Computed values

WSeS in P-6m2, hexagonal
functional: r²SCAN
refractive indices for light polarised (across c): 3.744
refractive indices for light polarised (along c): 2.436